Simulation summary

- the transition state for diffusion of F into the Al-terminated NiAl(100) surface, the most weakly bound atom of an adsorbed layer of 10.6 F atoms/nm² (7 per cell), with the others left on the surface, between its most stable site up to 2.15 Å deep and that 2.15 to 4.3 Å deep: rev-vdW-DF2 (remark: run without spin, though it may be magnetic) height of the fluorine atom over the uppermost atoms of the pristine surface -3.62 angstrom, shortest F–Al distance 1.82 angstrom, shortest F–Ni distance 2.04 angstrom, r(F···F) to the closest other F in the layer 5.60 angstrom, net Bader charge of F -0.98 e
- subsurface interstitial F in stepped Mo(321), F adlayer at 10.8 at./nm² (6 at./cell), most weakly held atom buried at its energetically preferred site no more than 2.15 Å down, rest of the layer still on the surface: rev-vdW-DF2 height of the fluorine atom over the uppermost atoms of the pristine surface -2.41 angstrom, shortest F–Mo distance 2.09 angstrom, r(F···F) to the closest other F in the layer 3.14 angstrom, net Bader charge of F -0.81 e
- F absorbed interstitially beneath the Ru/Si mixed-terminated RuSi(110) surface (CsCl-type structure), 4 F adatoms per cell (5.5 nm⁻²), the most weakly bound one moved to its preferred site between 2.15 and 4.3 Å deep while the rest remain adsorbed: rev-vdW-DF2 (remark: a host atom moved far off its site; metastable, as a structure with a displaced host atom lies lower) height of the fluorine atom over the uppermost atoms of the pristine surface -2.98 angstrom, shortest F–Si distance 1.85 angstrom, shortest F–Ru distance 2.22 angstrom, r(F···F) to the closest other F in the layer 5.13 angstrom, net Bader charge of F -0.89 e